Formula & Symmetry & Case & Theory & Remark & Result \\
\hline
Mo$_5$N$_8$W$_3$ & P-3m1 & - & GGA-PBE & doubtful: the cells may differ in a second way, such as a distortion that only some of them made, so their differences needn't come from the stated change & E$_{form}$ -0.34 eV per atom \\
AsCs$_2$SeY & P-6m2 & [11-20] axis strained uniaxially by +0.8% & GGA-PBEsol & - & E$_{strain}$ 0.026 meV/atom; stress along the uniaxial loading direction (positive for tension) 0.035 GPa \\